With GGA-PBEsol, we obtain for Heusler ScNi2In a density of states within about 0.2 eV of the Fermi level of 0.604 states/eV per atom, a mean Fermi velocity of 4.942 10⁵ m/s, a shear modulus (Hill average) of 58.50 GPa, a Young's modulus (Hill average) of 153.4 GPa, an elastic constant C11 of 184.1 GPa and an elastic constant C12 of 110.5 GPa.
With GGA-PBE, we obtain for NbRu2Al (P4/mmm) a density of states within about 0.2 eV of the Fermi level of 0.179 states/eV per atom and a mean Fermi velocity of 5.146 10⁵ m/s.